First-principles data

When a neutral Au-on-Bi antisite in YAuBi2 (space group P4/mmm) (32-atom cell, from the pure elements) is calculated with vdW-DF-cx (remark: doubtful: it includes the strain energy of another functional's geometry), the energy of formation is 0.15 eV. When TaPd2Cu intermetallic (space group No. 139) is calculated with DFT-PBEsol, the average DOS within approximately ±0.2 eV of the Fermi level is 0.504 states/eV per atom, the average Fermi velocity is 2.810 10⁵ m/s, the Voigt–Reuss–Hill shear modulus is 80.90 GPa, the VRH Young's modulus is 216.8 GPa, the C11 is 274.9 GPa and the C12 is 218.0 GPa. Experiment gives RhPb2 (I4/mcm) a band gap of 0 eV (C16, a metal, no gap). When RhPb2 intermetallic (space group No. 140) is calculated with DFT-HSE06, the calculated energy gap is 0.00 eV. We ran BLYP on Ge substituting for In (site 2 of 2) in InBP2 (space group R3m) (1 in 8) and found that its average DOS within approximately ±0.4 eV of the Fermi level is 0.150 states/eV per atom. When I substituting for Te (site 1 of 3) in WMoSTe3 (space group Cm) (1 in 12) is calculated with DFT-HSE06 (remark: doubtful), the calculated largest energy gap near the Fermi level is 0.605 eV. We ran PBEsol+SOC on MnNi5 intermetallic (space group No. 65) and found that its calculated energy gap is 0.00 eV. When Ag2N2C2SO (space group Pm) is calculated with SevenNet-l3i5+D3(BJ) (machine-learned potential) (remark: doubtful: the cell and its end members may not have kept one structure), the mixing energy relative to AgNCO and AgNCS in the P21/m structure is 27.02 meV per atom. When cesium vanadium oxide (Cs2V5O13) (space group No. 107) is calculated with DFT-PBEsol (remark: doubtful: the moment doesn't fit the electron count, so bands are partly filled on this k-mesh), the maximum local spin moment is 0.348 Bohr magnetons. We ran DFT-r2SCAN on the (11-20) face of LaYZn2In2 intermetallic (space group No. 164) (9.3 Å thick film) and found that its calculated energy gap is 0.00 eV. When a two-dimensional structure of CoS2O6F2 (cobalt(II) fluorosulfate) (space group No. 147) (2L) is calculated with rVV10, the maximum local spin moment is 2.612 Bohr magnetons. We ran DFT-r2SCAN on the (10-10) surface of Hf2AlC MAX phase (space group P63/mmc) (11.2 Å film) and found that its surface formation energy is 2.58 J/m². When a neutral missing I atom (2-fold site) in Zr6CI12 (space group No. 148) (calculated in a cell of 38 atoms) is calculated with WC, the total spin magnetic moment of the cell is 1 Bohr magnetons and the maximum local spin moment is 0.473 Bohr magnetons. We ran PET-OMat-S (machine-learned potential) on ScIrGa intermetallic (space group No. 189) and found that its atomic volume is 17.3 Å3/atom. When a Mo dopant on a Ta site in TaNi intermetallic (space group No. 129) (1-in-16 replacement) is calculated with DFT-r2SCAN, the length of lattice vector a is 3.140 Å, the lattice constant c is 5.754 Å, the average bond length at the dopant site (14 nearest neighbors) is 2.849 Å and the volume change per atom is -0.461 %. When the (110) face of scandium telluride (Sc3Te4) (space group No. 12) (7.8 Å thick film) is calculated with DFT (LDA), the vacuum work function is 4.31 eV. When an As dopant on an O site in B1 cadmium oxide (1-in-16 replacement) is calculated with HISS, the average DOS within approximately ±0.4 eV of the Fermi level is 0.219 states/eV per atom. When neutral Ag on the Rb site in rubidium lithium silver bromide (RbLiAg2Br4) (space group No. 23) (calculated in a cell of 32 atoms) is calculated with DFT-HSE06, the calculated largest energy gap near the Fermi level is 2.676 eV and the calculated energy gap between occupied and unoccupied states is 2.676 eV. We ran DFT (LDA) on CsRbBr2F2 (space group No. 107) and found that its calculated energy gap is 2.23 eV. We ran DFT-PBEsol on Fe5Ga intermetallic (space group No. 12) and found that its average DOS within approximately ±0.4 eV of the Fermi level is 0.884 states/eV per atom, its near-EF spin polarization is -14.70 % and its maximum local spin moment is 2.323 Bohr magnetons. We ran SOGGA on a neutral missing Ni atom (next to 6 Cu, 2 Ga and 4 Ni) in Ni3Cu2Ga intermetallic (space group No. 65) (36 atoms per supercell, pure elements as reference) (remark: doubtful: it includes the strain energy of another functional's geometry) and found that its energy of formation is 1.53 eV. We ran DFT-PBEsol on potassium sodium ruthenium oxide (KNaRu2O6) (space group No. 15) (remark: not the ground state) and found that its θD^el is 219.8 K. When the (001) face of Ti5MnIr6 intermetallic (space group No. 10) (6.6 Å thick film) is calculated with DFT-HSE06 (remark: not the ground state), the vacuum work function is 4.76 eV. We ran optB88-vdW on Pt on a lattice site in Ag (silver) (3.7% Pt doping) (remark: doubtful) and found that its average DOS within approximately ±0.4 eV of the Fermi level is 0.334 states/eV per atom. We ran DFT-PBEsol on the (10-10) face of MgS (magnesium sulfide) (space group No. 186) (6.9 Å thick film) and found that its calculated energy gap is 2.82 eV. We ran DFT-PBEsol on the (110) surface of Mg2PdAu8 (space group C2/m) (7.8 Å film) and found that its vacuum work function is 4.46 eV. We ran DFT-HSE06 on a (10-10) film of RhPdAs (about 11 Å thick (on the ordered crystal's own axes), with Cu for the outermost Pd) and found that its vacuum work function is 4.54 eV. When a neutral H interstitial in Pt5AgSi (space group P4/mmm) (28-atom cell) is calculated with DFT-r2SCAN, the average DOS within approximately ±0.4 eV of the Fermi level is 0.640 states/eV per atom. We ran DFT-HSE06 on the (100) surface of PdCu8 (space group I4/mmm) (7.6 Å film) and found that its average DOS within approximately ±0.2 eV of the Fermi level is 0.250 states/eV per atom. We ran SCAN+rVV10 on the (001) face of K2NbCl2Br4 (space group No. 12) (11.8 Å thick film) (remark: doubtful: it includes the strain energy of another functional's geometry) and found that its surface formation energy is 0.15 J/m². When the (010) face of CoCu3 intermetallic (space group No. 12) (7.4 Å thick film) is calculated with WC (remark: doubtful: it includes the strain energy of another functional's geometry), the surface formation energy is 2.52 J/m². We ran vdW-DF3-opt2 on the (110) face of CaMgY2 intermetallic (space group No. 123) (7.9 Å thick film) (remark: doubtful: it includes the strain energy of another functional's geometry) and found that its surface formation energy is 0.89 J/m². When a Be dopant on a Ni site in B2 nickel monoaluminide (1-in-16 replacement) is calculated with DFT-r2SCAN, the length of lattice vector a is 2.863 Å, the average bond length at the dopant site (8 nearest neighbors) is 2.496 Å and the volume change per atom is -0.088 %.